DFT results

Formula & Case & Method & Remark & ν_anh (Morse estimate) [cm^-1] \\
\hline
amorphous SiO2 with 4.1 OH/nm² & band of the O-H stretch of hydrogen-bonded OH bonded to Si (the 2nd highest in wavenumber of 3 such; one mode per cell) at the reacting site before the step O-H* + SiMe3Cl → O-SiMe3* + HCl, simulation cell of 1.5 nm² & r²SCAN+rVV10 & such values missed their lab check in r2SCAN+rVV10; one small patch, and a learned potential made the glass; rough for a hydrogen-bonded group & 3395 \\